DFT results

Within r²SCAN, CrFePt₆ (P4/mmm) (+1.6% biaxial strain in the (110) plane) is found to have an average DOS within approximately ±0.2 eV of the Fermi level of 0.987 states/eV per atom, a spin polarisation near the Fermi level of 34.62 %, a largest atomic spin magnetic moment of 3.553 Bohr magnetons, an energy relative to the unstrained structure of 6.266 meV atom⁻¹ and an average of the two in-plane principal stresses (tension taken as positive) of 4.149 GPa. Within MS-PBEl, Al$_{2}$C$_{2}$CrMo$_{3}$ (P3m1, No. 156) (sheared by +4.5% between the [1$\bar{1}$00] and [11$\bar{2}$0] axes) is found to have an average DOS within approximately ±0.2 eV of the Fermi level of 0.585 states/eV per atom. β1-AlCu$_{3}$ (uniaxially strained by -0.5% along [111]) was studied in MS1, where its average volume per atom equals 11.9 Å3/atom. Sn4GeTe5 (I4) (+1% biaxial strain in the (001) plane) was studied in PBEsol (remark: doubtful: the gap is so narrow that the bands may be inverted), where its directionally averaged hole effective mass (harmonic mean) equals 0.139 m_e. Within HSE06+D3, FOP (P2$_{1}$, No. 4) is found to have an average volume per atom of 16.8 Å3/atom. Within PET-OMat-S (machine-learned potential), PbMg2ZnTe4 (Pmm2) is found to have a formation enthalpy of -0.59 eV atom⁻¹. Cs2RbTl3I6 (C2/m) (-3.6% biaxial strain in the (001) plane, other dimensions held) was studied in r²SCAN, where its energy relative to the unstrained structure equals 12.11 meV atom⁻¹ and its average of the two in-plane principal stresses (tension taken as positive) equals -1.145 GPa. AlMnRuZr (F$\bar{4}$3m, No. 216) (uniaxially strained by +1.6% along [001]) was studied in LDA, where its net spin moment equals 0.47 μB/atom.